Calculated properties

amorphous ZrO2 on an amorphous SiO2 substrate, Si atom (bonded to 4 O at 1.59 to 1.71 Å; 2.1 Å from the defect's centre; 1.6 Å into the amorphous SiO2 from the interface) at an O vacancy (charge +2; 0.3 Å into the amorphous ZrO2 from the interface) in a stack
functional: r2SCAN ΔSCF on HSE06 geometries
remark: atoms' shifts narrowly missed their lab check; one small model of the interface; includes a wider rearrangement of the stack; atoms move off their sites; the frozen core made Si's shifts 12% too large in test molecules
EB − ⟨EB⟩ for Si 2p (average taken inside the amorphous SiO2 without the defect): 1.36 eV

GaP (gallium(III) phosphide), Cu replacing Ga, charge -1, spin 1/2, about C1 symmetry, nucleus: P with 1 Cu at 2.30 Å and 3 Ga at 2.34 to 2.36 Å, 2.3 Å from the atom with the most spin
functional: PBEsol on HSE06 geometries
spin density integrated over the atom's Voronoi cell: 0.165 electrons

a-In–Ga–Zn–O with cation ratio In:Ga:Zn = 1:2:1, Zn atom (bonded to 5 O; 3.62 Å from the defect) at an O vacancy with one H 3.9 Å away (charge -1; as H on metal; the missing O was bonded to 1 In, 2 Ga and 1 Zn; the metals nearest to the vacant site are Ga at 1.8 Å, In at 2.0 Å, In at 2.2 Å, Zn at 2.5 Å and In at 3.2 Å)
functional: DFT (r2SCAN)
remark: such values missed their lab check; a learned potential made the glass; the structure isn't a minimum in HSE06; metals trap two of the electrons, and in HSE06 such forms are almost never as stable as charge +1
⁶⁷Zn C_Q: 18.7 MHz
asymmetry parameter of the nuclear quadrupole interaction: 0.66

Cu(hfac)(cod) adsorbed on Al-terminated θ-CuAl2(001) precovered with 3.8 C2H5 per nm², 1.83 nm² cell, cod: 1,5-cyclooctadiene, hfac: hexafluoroacetylacetonate
functional: RPBE//rev-vdW-DF2
remark: a rough estimate, and no saddle; the path's top lies elsewhere
energy for the molecule to squeeze through the adlayer, with the gas-phase molecule as zero: 2.85 eV

gas-phase dissociative ionization e⁻ + Zr(vinyl)(NMe2)3 → Zr(NMe2)3⁺ + C2H3 + 2 e⁻
functional: ωB97M-V//ωB97X-D3(BJ)
remark: not checked against measurements
Eth (thermochemical, 0 K): 8.78 eV

bare Ir(111), surface Ir atom (bonded to 9 Ir, and to Ti of the adsorbate; level with the adsorbate-free surface's top heavy atom) beside intact adsorbed TiI4, coverage 0.98 per nm²
functional: r2SCAN on r2SCAN+rVV10 geometries
remark: partly dissociated, with a bond stretched by over 18%; at best metastable, as a reacted form is lower
atoms-in-molecules (AIM) charge on Ir in the ground state: -0.29 e
final-state partial charge on Ir from Bader analysis, including the charge of the core hole: -0.41 e

hydroxylated m-HfO2(-111) termination (per nm²: 2.3 terminal OH, 2.3 μ-OH, 2.3 H2O), surface Hf atom (bonded to 6 O; 2.3 Å below the adsorbate-free surface's top heavy atom) beside intact adsorbed hexafluoroacetylacetone (enol), adsorbate coverage of 0.76 per nm²
functional: PBEsol ΔSCF on r2SCAN+rVV10 geometries
remark: its lab check passed, but had no case like this; at best metastable, as a reacted form is lower; a bond of the surface opens; less sure for a transition metal in a compound
Hf 4f7/2 core-level shift with respect to the substrate line: 0.09 eV

clean amorphous Al2O3 surface, surface O atom (bonded to 2 Al, and to Ga of the adsorbate; 0.2 Å below the adsorbate-free surface's top heavy atom) beside reacted GaMe3 (split into C2H6Ga (on O) and CH3 (on Al)), adsorbate coverage of 0.90 per nm²
functional: r2SCAN ΔSCF on r2SCAN+rVV10 geometries
remark: its lab check passed, but had no case like this; one small patch, and a learned potential made the glass; other products may be lower
O 1s BE (vs. E_vac of the adsorbate-free surface, one-point calibration to experiment): 536.20 eV
O 1s core-level shift with respect to the substrate line: -0.67 eV
initial-state component of the O 1s binding energy shift with respect to the substrate line: -0.55 eV
screening component of the substrate-referenced oxygen 1s binding-energy shift: -0.12 eV

a-In–Ga–Zn–O with cation ratio In:Ga:Zn = 5:1:6, Zn atom (bonded to 5 O; 3.19 Å from the defect) at interstitial H (charge +1; as a hydroxyl; nearest metals In at 2.6 Å, In at 2.6 Å, Zn at 2.7 Å, Zn at 2.7 Å and In at 3.0 Å)
functional: DFT (r2SCAN)
remark: such values missed their lab check; a learned potential made the glass
⁶⁷Zn C_Q: 27.1 MHz
asymmetry parameter of the nuclear quadrupole interaction: 0.88

SiHCl3* → SiCl3* + H* on CoSi(100) (Co/Si-terminated) with 2.6 nm⁻² of preadsorbed acetylacetonate, 1.56 nm² cell, acac: acetylacetonate
functional: r2SCAN+rVV10//rev-vdW-DF2
remark: the same calculation in rev-vdW-DF2 missed its lab check on clean surfaces' barriers; a lower path may have been missed; DFT didn't follow the whole path; the slab's lower magnetic state isn't used
barrier height from the adsorbed reactant to the transition state: 1.04 eV
TS energy vs. gas-phase reactant: 0.48 eV

cubic yttria (Ia-3), interstitial He, in the lowest-lying minimum on its diffusion path
functional: DFT-PBEsol
remark: not checked against measurements
lowest eigenvalue of the elastic dipole tensor in charge state 0 (positive for lattice expansion): 1.6 eV
intermediate eigenvalue of the elastic dipole tensor in charge state 0 (positive for lattice expansion): 1.9 eV
P1 in the 0 charge state (elastic dipole principal values ordered P1 ≥ P2 ≥ P3, positive for dilatation of the crystal): 1.9 eV

reaction Rh(hfac)(CO)2* → Rh(CO)2* + hfac* on Rh(111) precovered with 15.9 Zn per nm², 1.57 nm² cell, hfac: hexafluoroacetylacetonate
functional: harmonic transition-state theory on RPBE//rev-vdW-DF2
remark: may be too fast, as any rise to the separated fragments isn't counted
reactive sticking coefficient at 300 °C (log10): -20.7